DFT results

DFT-PBE gives ZrTa2C3 [C2/m] (Immm order) an a-axis lattice constant of 5.569 Å, a unit-cell edge length b of 9.644 Å, a lattice parameter c of 3.213 Å, a crystal density of 11.52 g/cc and a mean nearest-neighbor separation of 2.252 Å. Measurements on HfO4Ti (Pbcn) find a density of 7.21 g/cm³. DFT-PBEsol predicts that HfO$_{4}$Ti [#166] has a crystal density of 8.118 g/cc, a mean nearest-neighbor separation of 2.088 Å, an a-axis lattice constant of 3.500 Å, a lattice parameter c of 16.80 Å and an average Ti-site bond length (8 nearest neighbors) of 2.098 Å. rev-vdW-DF2 gives WGeO4 [P4/mmm] a ΔH$_{f}$ of -1.63 eV/atom. DFT (LDA) gives CO$_{8}$Si$_{2}$Sn [#5] (under an applied pressure of 4 GPa) a hole effective mass m$_{h}$* harmonically averaged over directions of 2.778 m_0. PBE+D3(BJ) predicts that orthorhombic ReW3Se6Te2 [Pmm2] has a crystal density of 9.682 g/cc, a mean nearest-neighbor separation of 2.554 Å, an a-axis lattice constant of 3.339 Å, a unit-cell edge length b of 13.05 Å, a lattice parameter c of 5.772 Å and an average Re-site bond length (6 nearest neighbors) of 2.525 Å. WC predicts that Ge$_{2}$HfSi$_{2}$Ta$_{3}$ [#6] (under an applied pressure of 3 GPa) has a DOS near E$_{F}$ (about ±0.2 eV) of 0.551 states/eV per atom. DFT-PBEsol gives orthorhombic tridymite (O$_{2}$Si) [#20] (+4.5% [010] uniaxial strain, lateral dimensions fixed) a mean nearest-neighbor separation of 1.617 Å, a shortest Si–neighbor distance in the first coordination shell of 1.614 Å and a maximum distance from Si to its first-shell neighbors of 1.624 Å. PBE+D3(BJ) predicts that WMo3S8 [Pmm2] has a ΔH$_{f}$ of -1.00 eV/atom.